Simulation summary

tetragonal MnIr(101)/zircon-type NbBO₄(110) junction
functional: r²SCAN+rVV10
interface dipole potential step ΔV: -1.59 eV

RbNdTe₂ in R3̄m, #166
functional: r²SCAN+SOC
intrinsic Seebeck coefficient at 600 K with DOS scattering: 645 μV K⁻¹